DFT results

DFT-r2SCAN run on monoclinic BaTaNbO6 (space group Cm) finished: distance from barium to the closest atom in its first coordination shell = 2.645 Å, maximum distance from Ba to its first-shell neighbors = 2.688 Å
vdW-DF-cx run on tetragonal TiMoCo6 (space group P4/mmm), with the lattice vectors of TiMoRu6 (remark: doubtful) finished: average DOS within approximately ±0.2 eV of the Fermi level = 1.106 states/eV per atom, spin polarization around the Fermi energy = -82.99 %, highest spin moment of any atom = 1.021 μ_B
DFT-HSE06 run on cubic Lu2Sn2O7 (space group Fd-3m) finished: computed band gap = 4.4 eV
rMS-RPBEl run on tetragonal ZrNi2B2 (space group I4/mmm) finished: average DOS within approximately ±0.2 eV of the Fermi level = 0.540 states/eV per atom
r2SCAN+SOC run on tetragonal Ti2CuSn (space group P4/mmm) finished: average DOS within approximately ±0.2 eV of the Fermi level = 0.940 states/eV per atom
r2SCANh run on trigonal Cd3Be3Se4Te2 (space group P3m1) finished: computed band gap = 1.4 eV
GAM run on CsNO2 (space group C2) finished: static dielectric constant ε0 = 5
r2SCAN+rVV10 run on monoclinic MnFeNi10 (space group C2/m) finished: ΔEf = -0.1 eV/atom
HISS+SOC run on hexagonal TaB4 (space group P6_3/mmc) finished: lowest Γ-point phonon frequency excluding acoustic modes (imaginary reported as negative) = 107.9 cm-1
DFT-PBEsol run on orthorhombic Co3Cu2Ge (space group Cmmm) finished: ΔEf = 0.0 eV/atom
vdW-DF-cx run on hexagonal LaAuAl (space group P-62m) finished: average DOS within approximately ±0.2 eV of the Fermi level = 0.510 states/eV per atom
CHGNet 0.3.0+D3(BJ) (machine-learned potential) run on monoclinic SrV2O6 (space group C2/m) finished: G_Hill = 26.15 GPa, VRH-averaged elastic modulus E = 68.61 GPa, VRH Poisson's ratio = 0.312, longitudinal wave velocity of the polycrystalline aggregate = 4.891 km/s, polycrystalline transverse sound velocity = 2.558 km/s, Debye characteristic temperature from elastic data = 360.7 K